Computed values

formula, theory, "R(Te-S), central atom-ligand [angstrom]", IAO charge on the central Te [e], q(Te) of the central atom from Bader analysis [e]
gaseous Te(SH)2, PBE0-D3(BJ), 2.376, 0.30, 0.56